ωB97M-V/C-PCM//B3LYP-D4 gives the aqueous cleavage of the Si-Si bond of SiH2(OH)-SiH2BH3⁻ (a cluster model of boron-doped silicon) by F⁻ (3 further explicit waters, etchant at 1 mol/L, an alternative to the lowest path found, associative path) (remark: this method missed its lab check; rough, as a constrained structure stands in for a saddle; continuum solvation is poor at so high a charge) a Gibbs free energy barrier at 25 °C (largest rise from the reactants or any preceding minimum) of 128.1 kJ mol⁻¹.
ωB97M-V/C-PCM//B3LYP-D4 predicts that the aqueous cleavage of the Si-N bond of Si(NHSiH3)2F-NHSiH3 (a cluster model of silicon nitride) by HF2⁻ (3 further explicit waters, etchant at 1 mol/L, associative path) (remark: this method missed its lab check; ωB97M-V's Si-N barriers are far below those from measured etch rates) has a Gibbs free energy barrier at 25 °C (largest rise from the reactants or any preceding minimum) of 44.3 kJ mol⁻¹ and a common logarithm of the transition-state theory (TST) rate per bond per second in 1 molar etchant at 25 °C of 5.0.